Compound  Space group  Case  Functional  Result
BaCoRhAsP  C222  1/1 SL  PBEsol  ΔH_f -0.80 eV per atom
Ti6WIr5  Cmmm  -  HISS  DOS within ~0.4 eV of E_F 0.484 states/eV per atom